First-principles data

SiC2N4 (Pn-3m, no. 224) (at 2 gigapascals) was studied in r2SCAN+D4, where its theoretical smallest direct gap equals 4.877 eV.